According to DFT-r2SCAN, HfTa5 (space group Cmmm) has an unscreened plasma energy of the conduction electrons of 6.37 eV, a lowest bare plasma energy over all polarisations of 5.24 eV, a lowest bulk plasmon energy of 20.64 eV, a localized surface plasmon resonance quality factor −ε1/ε2 at 633 nm of 0.96, a solar absorptance of an opaque sample of 32 % and a daylight transmittance of a 10 nm film of 47 %. At the DFT-r2SCAN level, BaCuAl (space group Pnma) shows an unscreened plasma energy of the conduction electrons of 1.79 eV, a lowest bare plasma energy over all polarisations of 1.62 eV, a lowest bulk plasmon energy of 10.54 eV, a localized surface plasmon resonance quality factor −ε1/ε2 at 633 nm of 0.16, a solar absorptance of an opaque sample of 42 % and a daylight transmittance of a 10 nm film of 23 %. According to DFT-r2SCAN, LaCoCuGe2 (space group I-4m2) has an unscreened plasma energy of the conduction electrons of 4.55 eV, a lowest bare plasma energy over all polarisations of 4.33 eV, a lowest bulk plasmon energy of 14.83 eV, a solar absorptance of an opaque sample of 47 %, a daylight transmittance of a 10 nm film of 30 % and a width of the hyperbolic frequency range of 0.00 eV. At the DFT-r2SCAN level, Ba2PdAu (space group P4/mmm) shows an unscreened plasma energy of the conduction electrons of 3.97 eV, a lowest bare plasma energy over all polarisations of 3.68 eV, a lowest bulk plasmon energy of 1.14 eV, a transparency window width above the plasmon energy of 0.00 eV, a solar absorptance of an opaque sample of 53 % and a daylight transmittance of a 10 nm film of 31 %.